First-principles data

When tetragonal Li2CdSiS4 (I-4) (-3% uniaxial strain along [001], other dimensions held) is calculated with PBE, the strain energy is 3.461 meV per atom and the uniaxial stress (tension positive) is -1.753 GPa. We ran r²SCAN on rhombohedral ordered Hf0.5Ti0.5C (R-3m) (-1.5% biaxial strain in the (0001) plane) (remark: doubtful) and found that its strain energy is 9.374 meV per atom. We ran PET-MAD-S 1.6 (machine-learned potential) on orthorhombic BaGe (Cmcm) (+2% uniaxial strain along [100]) and found that its strain energy is 2.861 meV per atom and its uniaxial stress (tension positive) is 1.374 GPa. We ran MACE-MPA-0 (machine-learned potential) on PdPb4 (Ccce) (+0.5% uniaxial strain along [010]) and found that its strain energy is 0.074 meV per atom and its uniaxial stress (tension positive) is 0.163 GPa. When trigonal ordered Mg0.5Zn0.5O (P3m1) (+1.5% biaxial strain in the (0001) plane) is calculated with HSE06 (remark: doubtful: it includes the strain energy of another functional's geometry), the strain energy is 8.058 meV per atom. When rhombohedral ordered In0.6Al0.4As0.4Sb0.6 (R3m) (-1% biaxial strain in the (0001) plane) is calculated with PET-OMat-S (machine-learned potential), the strain energy is 1.826 meV per atom and the average in-plane normal stress (+ tensile, − compressive) is -0.948 GPa. We ran PBEsol on rhombohedral ordered CdS0.5Se0.25Te0.25 (R3m) (-1% biaxial strain in the (0001) plane) and found that its strain energy is 1.694 meV per atom and its average in-plane normal stress (+ tensile, − compressive) is -0.849 GPa. We ran PET-OMat-S (machine-learned potential) on Fe2CoPd (P4/mmm) (-3% biaxial strain in the (001) plane) and found that its strain energy is 7.238 meV per atom and its average in-plane normal stress (+ tensile, − compressive) is -2.577 GPa.